DFT results

CsLiTeBr4Cl2 [C2, #5], external pressure of 4 GPa by r2SCAN => CBM effective mass 0.89 mₑ
SiH8 [I-4m2] by r2SCAN+D3(BJ) => lowest Γ-point phonon frequency excluding acoustic modes (imaginary reported as negative) 62.51 cm-1
MnAgCu2 [R-3m, #166] by PBEsol => V/N 13.3 Å³/atom
Nb3MoSe2Te6 [P3m1, #156], uniaxially strained by -1.5% along [1-100], zero transverse strain by r2SCAN-L => computed electronic band gap 0.00 eV
Sn2SeO5 [P-421c, #114], in the unit cell of Sn2SO5 by HISS => computed minimum vertical band gap 4.460 eV
AgMnInTe3 [Cm, #8], ↑↑↓ spin order by r2SCAN => magnetic moment 0.28 Bohr magnetons per atom
In4Se5S3 [Cm, #8], Cm ordered phase, 40% dissimilar pairs by r2SCAN (remark: doubtful: it includes the strain energy of another functional's geometry) => ΔEf -0.53 eV per atom
Sc4Pt3Zn [P4/mmm, #123], +1.6% (001) biaxial strain by SG4 (remark: doubtful) => strain energy 5.005 meV/atom
SnMg2S3 [P3m1, #156] by r2SCAN => V/N 25.7 Å³/atom
ScGaCl6 [C2, #5] by r2SCAN => computed minimum vertical band gap 3.892 eV
NiVO4 [P2/c] by HLE17 => average DOS within approximately ±0.4 eV of the Fermi level 0.337 states/eV per atom, spin polarization ratio near the Fermi energy 89.15 %, maximum local spin moment 1.045 μB
La6SnPb2 [Amm2] by SevenNet-l3i5 (machine-learned potential) (remark: doubtful; without LO-TO splitting) => top zone-centre optical mode 130 cm-1
silicon(IV) oxide [Fd-3m, #227], uniaxial strain ε = +4.5% along [111] by r2SCAN => strain energy 22.80 meV/atom, uniaxial stress (tension positive) 9.902 GPa
CaAu4P2 [R-3m, #166] by PET-MAD-S 1.6 (machine-learned potential) => C44 15.32 GPa, polycrystalline Poisson's ratio ν (Hill average) 0.391, vL (polycrystal) 3.137 km/s, transverse acoustic velocity vT in polycrystalline form 1.326 km/s, Debye characteristic temperature from elastic data 167.1 K
LaCeCu2Si2 [P-6m2, #187] by r2SCAN => average DOS within approximately ±0.4 eV of the Fermi level 0.712 states/eV per atom, spin polarization ratio near the Fermi energy 37.74 %, maximum local spin moment 0.910 μB
Na2ZnF4 [I4/mmm] by BLYP => computed electronic band gap 4.22 eV
CsLiHgF6 [P-31c, #163] by vdW-DF3-opt2 (remark: doubtful: it includes the strain energy of another functional's geometry) => relative energy E_rel (reference: P312 ordering) -0.055 meV/atom
La6Mn2InGaS14 [P3, #143], magnetic moments reversed on every other (0001) plane by HSE06 => mass density 4.651 g/cm³, avg. NN distance rNN 2.553 Å
Sb4SSeTe4, 2D sheet by HSE06@PBE (remark: doubtful) => electron affinity χ 3.94 eV
C9H5F3MoO3 [P1, #1] by r2SCAN+D3(BJ) (remark: doubtful) => CBM effective mass 8.81 mₑ
YHf4Mn5 [P4/mmm, #123] by PET-OMat-S (machine-learned potential) => B0 92 GPa
Co3Ni [I4/mmm, #139] by PBEsol+SOC => average DOS within approximately ±0.2 eV of the Fermi level 1.021 states/eV per atom, maximum local spin moment 1.642 μB, max. abs. orbital moment on a single atom 0.070 μB
MoFe3B4 [P-1, #2] by MACE-MPA-0 (machine-learned potential) => V/N 8.6 Å³/atom
La3Y3Pd8 [R3, #146] by r2SCAN => computed electronic band gap 0.00 eV
Fe3Ge [Fm-3m], -1% biaxial strain in the (110) plane by PBEsol => mass density 9.032 g/cm³, avg. NN distance rNN 2.415 Å, distance from germanium to the closest atom in its first coordination shell 2.415 Å, d_max from Ge to its first coordination shell 2.444 Å, out-of-plane strain ε⊥ for the (110) orientation 0.763 %
InB3P2Sb2 [Cmm2] by PBEsol => V/N 18.3 Å³/atom
CoPd4In5 [P4/mmm] by MACE-MPA-0 (machine-learned potential) => C44 50.69 GPa, polycrystalline Poisson's ratio ν (Hill average) 0.378, vL (polycrystal) 3.858 km/s, transverse acoustic velocity vT in polycrystalline form 1.706 km/s, Debye characteristic temperature from elastic data 221.7 K
InY2Pd3 [P4/mmm, #123] by PET-OMat-S (machine-learned potential) => C44 33.14 GPa, polycrystalline Poisson's ratio ν (Hill average) 0.342, vL (polycrystal) 4.021 km/s, transverse acoustic velocity vT in polycrystalline form 1.969 km/s, Debye characteristic temperature from elastic data 240.7 K
TaCo2Pd [Pmmn, #59] by PET-OMat-S (machine-learned potential) => GH 82.28 GPa, E_Hill 217.9 GPa, polycrystalline Poisson's ratio ν (Hill average) 0.324, vL (polycrystal) 5.007 km/s, transverse acoustic velocity vT in polycrystalline form 2.555 km/s, Debye characteristic temperature from elastic data 359.3 K
C9H9NO2 [P-1], +2.4% biaxial strain in the (001) plane, other dimensions held by HSE06+D3 => computed minimum vertical band gap 4.170 eV, strain energy 0.336 meV/atom, average of the two in-plane principal stresses (tension taken as positive) 0.613 GPa
Cr3Co4Sn2 [P-3m1, #164] by PET-OMat-S (machine-learned potential) (remark: not the ground state) => lowest Γ-point phonon frequency excluding acoustic modes (imaginary reported as negative) 87.48 cm-1
Pt4MgGa5 [Cm], +2% uniaxial strain along [001], other dimensions held by HSEsol => average DOS within approximately ±0.2 eV of the Fermi level 0.218 states/eV per atom, strain energy 4.421 meV/atom, uniaxial stress (tension positive) 4.219 GPa